- NaZnPbSb in F-43m: MACE-MPA-0 (machine-learned potential) lowest optical phonon frequency at Γ (imaginary shown as negative) 56.10 1/cm
- Sr2Cr2O5 in Pmmm: PET-OMat-S (machine-learned potential) (remark: without LO-TO splitting) top zone-centre optical mode 725 1/cm
- Ce2Au2O2TeS in Imma: SOGGA ΔH_f -1.75 eV/atom
- Ca2ZnSb2 in C2/m: r2SCAN+SOC average volume per atom 27.4 A^3/atom
- γ-MnS, spins up-down-up-down: rev-vdW-DF2 total magnetic moment per atom 0.00 Bohr magnetons per atom
- W5V3 in Cmmm: r²SCAN (remark: doubtful) D(E) averaged from about 0.2 eV below to about 0.2 eV above E_F 0.608 states/eV per atom
- cubic perovskite SrTiO3, +4.5% shear strain between [001] and [110]: r²SCAN photon energy at which the absorption coefficient reaches 10 μm⁻¹ 3.039 eV, index of refraction n for 589 nm light 2.551, k at 589 nm 0.000, index of refraction n for 193 nm light 1.633; vs experiment: unstrained SrTiO3 (Pm-3m): refractive index 2.49
- Hf2CuAs4 in P-4m2: PET-MAD-S 1.6 (machine-learned potential) stiffness matrix element C44 50.60 GPa, polycrystalline Poisson's ratio ν (Hill average) 0.295, v_L (polycrystal) 4.345 km/s, polycrystalline transverse sound velocity 2.344 km/s, Debye temperature from elastic constants 295.6 K
- Ba2CuFeO3S in P4/nmm, -3.6% biaxial strain in the (100) plane: GGA-PBEsol optical reflectance for 589 nm light 24.07 %, index of refraction n for 589 nm light 2.894, k at 589 nm 0.287, index of refraction n for 193 nm light 2.099, k at 193 nm 1.105
- ZnHfSe3 in R-3, at 6 GPa: GGA-PBEsol m_e* 0.44 m₀
- C10H6O6 in C2/c, at 1.5 GPa: HSE06+D3 computed energy band gap 3.31 eV
- Cr3Al2B2 in Cmmm: r²SCAN (remark: not the ground state) total magnetic moment per atom 0.54 Bohr magnetons per atom
- NaLi2AcP2 in P-3m1: GGA-PBEsol Debye temperature from elastic constants 369.5 K
- La2MnPd3P4 in P-4m2: SevenNet-0 (machine-learned potential) (remark: not the ground state; without LO-TO splitting) top zone-centre optical mode 270 1/cm
- CoCl3 in R-3: RPA@r2SCAN ΔH_f -0.74 eV/atom
- Nb2VReS8 in Imm2: HSE06+D3(BJ) ΔH_f -1.11 eV/atom
- RuNiCu in Imm2, at 7.5 GPa: rev-vdW-DF2 computed energy band gap 0.00 eV
- Mn4Fe3Ni in P-4m2: SevenNet-l3i5 (machine-learned potential) G_Hill 95.89 GPa, Young's modulus E in the Hill approximation 256.5 GPa, stiffness matrix element C11 321.3 GPa, stiffness matrix element C12 218.8 GPa, stiffness matrix element C13 240.6 GPa, stiffness matrix element C33 324.0 GPa
- BaAg2SnSe3Te in P1, -3% biaxial strain in the (001) plane: SevenNet-0 (machine-learned potential) average volume per atom 29.7 A^3/atom
- MgCd3Se2Te2 in Cmm2: r²SCAN direction-averaged hole mass m_h (harmonic mean) 0.302 m₀, optical transition energy (median) 5.113 eV
- Rb2Al2Se3S in P1, at 2 GPa: MACE-MPA-0 (machine-learned potential) average volume per atom 28.7 A^3/atom
- Y6As2P3Te in C2/m: MACE-MPA-0 (machine-learned potential) average volume per atom 24.5 A^3/atom
- VTi5C6 in C2/m, +0.75% biaxial strain in the (100) plane: MACE-MPA-0 (machine-learned potential) average volume per atom 10.0 A^3/atom
- C46H44N6Se2 in P-1: r2SCAN+D3(BJ) (remark: doubtful) static dielectric constant κ 5.9